| Formula | Case | Method | Remark | Result |
|---|---|---|---|---|
| the reaction SiFI* → SiI* + F* on Si-terminated Mo5Si3(110) | - | r2SCAN+rVV10//rev-vdW-DF2 | the same calculation in rev-vdW-DF2 missed its lab check | reaction barrier measured from the adsorbed reactant 0.92 eV |
| O_i point defect near the interface of a-ZrO2 on a-Al2O3 | a-Al2O3 side, 4.9 Å from interface 1, nearest neighbors 2 Al and 1 O (q = +2), 4 Al (q = -2) | HSE06 | one site in one model; the glass itself may hold the carrier; not converged with the cell's size; this method missed its lab check | thermodynamic transition level ε(+2/+1) relative to the valence band maximum of amorphous ZrO2 0.21 eV; E_C − E_t (+2/+1, a-ZrO2) 4.85 eV; thermodynamic transition level ε(+2/+1) relative to the valence band maximum of amorphous Al2O3 0.09 eV; E_C − E_t (+2/+1, a-Al2O3) 5.35 eV |
| rock salt MgO | Au substituting for Mg (Au_{Mg}), charge 0, spin 1/2, about D4h symmetry, nucleus: Mg with 6 O at 1.93 to 2.13 Å, 4.3 Å from the atom with the most spin, mean of 2 alike | HSE06 | the isotropic part lacks core polarization | isotropic part of the ²⁵Mg hyperfine tensor 0.59 MHz; axial component b of the ²⁵Mg hyperfine tensor (A_∥ = A_iso + 2b) 0.00 MHz |
| transition state of the gas-phase protolysis Sc(MeCp)3 + N2H4 → Sc(NH2NH)(MeCp)2 + MeCpH | singlet path; MeCpH: 1-methylcyclopentadiene | ωB97X-D3(BJ) | - | length of the Sc-C bond being cleaved 2.97 Å; order of the breaking scandium-carbon bond from Mayer analysis 0.32; length of the H-N bond being cleaved 1.36 Å; order of the breaking hydrogen-nitrogen bond from Mayer analysis 0.32; length of the developing scandium–nitrogen bond 2.15 Å; BO_Mayer(Sc–N) of the forming bond 1.10 |
| amorphous multicomponent oxide with In, Ga and Zn cations in a mole ratio of 4:1:1 | In atom (bonded to 4 O; to 6 O without the defect; 2.56 Å from the defect) at an O vacancy (charge +2; the missing O was bonded to 3 In and 1 Ga; nearest metals Ga at 2.3 Å, In at 2.6 Å, In at 2.6 Å, In at 2.6 Å and Zn at 2.7 Å) | r²SCAN | not checked against measurements; a learned potential made the glass; without the cell's charged background, about 0.2 eV higher per unit of positive charge; with the core hole its sign may differ | initial-state contribution to the In 1s binding energy shift from the average over In atoms in the defect-free film 0.02 eV; change in the atom's initial-state In 1s binding energy on introducing the defect 0.35 eV |
| initially unpassivated 4H-SiC(11-20) with 14.9 nm⁻² adsorbed Cl | removal of one surface atom as SiCl3(g), 1.07 nm² supercell | RPBE//r2SCAN+rVV10 | not checked against measurements; a rebuilt layer, which a real surface needn't reach; an upper bound | minimum removal energy over the sites sampled, any ligands coming from the surface 3.97 eV |
| SiH2I on the Si-terminated tetragonal MoSi2(112) surface at an initial Br coverage of 6.5 atoms/nm² | supercell area of 1.24 nm² | RPBE//rev-vdW-DF2 | the same calculation in rev-vdW-DF2 missed its lab check on clean surfaces; the surface itself rearranges; the layer has a lower arrangement that the search missed | E_form (ref. SiH4(g), HI(g), H2(g)) 0.47 eV; E_ads − E_ads(clean surface), positive if weaker 1.60 eV |
| Cu(111) clean surface | reaction Me* → CH2* + H* (ligand's decomposition on a metal; following CH4 → Me* + H), 0.88 nm² supercell | r2SCAN+rVV10 | - | ZPVE correction to the activation barrier -0.18 eV; zero-point energy correction to the reaction energy -0.14 eV |